First-principles data

According to r²SCAN, an O atom (neighbours Ga at 1.83 Å (which has 4 O), Zn at 1.98 Å (4 O), In at 2.18 Å (3 O); 3.72 Å from the defect) at an O vacancy (charge 0; the missing O was bonded to 3 In; nearest metals In at 1.9 Å, In at 2.0 Å, In at 3.0 Å, Zn at 3.3 Å and In at 3.6 Å) in low-density a-InGaZnO4 model with ρ = 4.75 g·cm⁻³ (remark: such values missed their lab check; a learned potential made the glass) has a quadrupole coupling C_Q of ¹⁷O of 5.52 MHz and a field-gradient asymmetry η of 0.40.